When gaseous C6H5I (name: iodobenzene) is calculated with ωB97M-V//ωB97X-D3(BJ), the contribution of carbon 2p atomic orbitals to the molecular orbital holding the excess electron in the relaxed anion is 41 %, the contribution of iodine 5p atomic orbitals to the molecular orbital holding the excess electron in the relaxed anion is 40 %, the contribution of carbon 2s atomic orbitals to the molecular orbital holding the excess electron in the relaxed anion is 12 % and the √⟨r²⟩ of the excess-electron orbital at the anion's equilibrium structure is 2.1 Å. When substitutional Ta_Hf defect at the (100) 180° domain wall of Pca2_1 Hf₀.₅Zr₀.₅O₂ (with the tetragonal pattern reversed and the polar layers in register, cations ordered in planes that alternate along c, charge +1, defect at (0, 0, 0) of the non-polar parent's cell, one defect per 51 Å² of wall, wall moving with oxygen crossing the cation plane) is calculated with r2SCAN+rVV10 (remark: not checked against measurements; uncorrected for its images' field, which can attract the wall), the energy barrier for the domain wall to step through the defect in the easier direction is 0.176 eV, the energy barrier for the DW to step through the point defect, hard direction of motion is 0.242 eV, the largest overall uphill energy for the domain wall to get past the defect, easier of the two directions is 0.192 eV and the highest overall energy barrier for domain-wall motion past the defect in the harder direction is 0.242 eV. We ran PBEsol + Landauer transport on the Σ31 (7-32)[11-2] symmetric tilt grain boundary in fcc Al (remark: the same calculation in r2SCAN missed its lab check) and found that its ASR (area-specific resistance) is 0.268 fΩ m², its mean electron reflectivity is 28.8 % and its area-normalized Landauer conductance is 1.074 ×10¹⁵ S/m². We ran LAK + Boltzmann transport with a constant mean free path on PdBi (space group P21/c) (r2SCAN structure, axes a < c < b) (remark: the same calculation in r2SCAN missed its lab check) and found that its Hall carrier concentration n_H at 295 K (from the magnitude of the mean R_H) is 15.7 ×10²² cm⁻³ and its μ_H/λ at 295 K (mean free path λ in nm) is 0.273 cm² V⁻¹ s⁻¹. When Si on Ta's site in Ta2C (space group P-3m1) (rich limits set by the pure elements or spontaneous vacancies, ignoring other compounds) is calculated with RPBE on r2SCAN geometries (remark: not checked against measurements), the E_sol(Si), Ta-rich, μ_Si = E_bulk(Si) is 2.94 eV and the E_sol(Si), C-rich, μ_Si = E_bulk(Si) is 1.95 eV. We ran LAK on r2SCAN geometries on an O atom (bonded to 3 In and 1 Zn; 3.98 Å from the defect) at an O vacancy holding two H (charge 0; as two H on metals; the missing O was bonded to 2 In and 1 Ga; nearest metals Ga at 1.7 Å, In at 2.0 Å, In at 2.4 Å, Ga at 3.3 Å and Zn at 3.8 Å) in amorphous InGaZnO₄ with a low mass density of 4.75 g cm⁻³ (remark: such values missed their lab check; a learned potential made the glass) and found that its oxygen-17 quadrupolar coupling C_Q is 0.81 MHz. We ran RPBE on the MnP-type NiSi(010) / CsCl-type RhAl(110) junction (listed from the bottom up, matched at 4:9 surface cells, strained by up to 2.1%, each crystal's close-packed rows turned from the last one's by 9°) (remark: the same calculation in r2SCAN missed its lab check; an idealized interface) and found that its work of adhesion of RhAl on NiSi is 2.45 J/m^2. We ran r2SCAN ΔSCF on HSE06 geometries on a Ge atom (bonded to 4 Ge at 2.45 to 2.48 Å; 0.8 Å into the Ge from the interface) in a stack of Ge(110)–GeO₂ interface (remark: atoms' shifts narrowly missed their lab check; one small model of the interface) and found that its Ge 2p binding energy shift relative to the average inside the Ge layer is 0.08 eV.